Simulation summary

formula & system & theory & remark & mass-weighted displacement ΔQ between the charge states (+5/+4) [amu^½ Å] & largest displacement of an atom between the charge states (+5/+4) [Å] \\
\hline
β-gallium sesquioxide & Se atom occupying an O lattice site, 4-fold Ga-coordinated O site, mean distance 2.01 Å, total magnetic moment 1 μB for q = +5 and 0 μB for q = +4 & HSE06 hybrid DFT & it has rearranged away from the named sites; one charge is never the lowest (negative U); an unsure charge correction & 3.11 & 0.20 \\